HSE06 ΔSCF on r²SCAN geometries gives an In atom (with a share of the trapped electrons; neighbours O at 2.22, 2.28, 2.29 and 2.44 Å; nearest metal Zn at 2.57 Å; 2.66 Å from the defect) at interstitial H (charge -1; as a hydroxyl; nearest metals Ga at 2.4 Å, In at 2.4 Å, Zn at 2.4 Å, In at 2.7 Å and Ga at 3.4 Å) in non-crystalline InGaZnO<sub>4</sub> formed by cooling at 3 kelvin per picosecond (remark: not checked against measurements; a learned potential made the glass; metals trap two of the electrons, and in HSE06 such forms are almost never as stable as charge +1; includes a lasting rearrangement of the glass; without the cell's charged background, about 0.2 eV higher per unit of positive charge) an E<sub>B</sub>(In 3d) − ⟨E<sub>B</sub>(In 3d, defect-free film)⟩ of -0.20 eV.
r²SCAN ΔSCF predicts that an In atom (neighbours O at 2.11, 2.13, 2.16 and 2.22 Å; H at 1.83 Å; nearest metal In at 3.19 Å; 1.83 Å from the defect) at interstitial H (charge -1; as H on metal; nearest metals In at 1.8 Å, In at 2.2 Å, In at 2.8 Å, In at 3.4 Å and In at 3.5 Å) in amorphous In<sub>2</sub>O<sub>3</sub> (remark: not checked against measurements; a learned potential made the glass; usually not the lowest form at this charge; without the cell's charged background, about 0.2 eV higher per unit of positive charge) has an E<sub>B</sub>(In 3d) − ⟨E<sub>B</sub>(In 3d, defect-free film)⟩ of -0.05 eV.
HSE06 ΔSCF on r²SCAN geometries gives a metal with a share of the trapped electrons at interstitial H (charge -1; with two electrons trapped on metals) in amorphous indium gallium zinc oxide with an atomic ratio of In:Ga:Zn = 10:1:1 (remark: not checked against measurements; a learned potential made the glass; without the cell's charged background, about 0.2 eV higher per unit of positive charge; most sites may ionize in a larger cell; some sites aren't minima in HSE06; most sites include a lasting rearrangement of the glass; most sites are probably less stable than at charge +1) a mean shift in In 3d core-electron binding energy (ΔCEBE) across 23 sites where the atom is indium, measured from that element's average in the defect-free film of -0.43 eV, a minimum In 3d core-level binding-energy shift over 23 In sites (relative to the In mean in the defect-free film) of -1.05 eV, an In 3d core-level shift (CLS) from the mean In 3d BE of the defect-free film, maximum across the 23 sites that are In of -0.07 eV, a mean In 3d core-level binding-energy shift over the 7 sites bonded to 3 O (relative to the In mean in the defect-free film) of -0.54 eV and a mean In 3d core-level binding-energy shift over the 14 sites bonded to 4 O (relative to the In mean in the defect-free film) of -0.34 eV.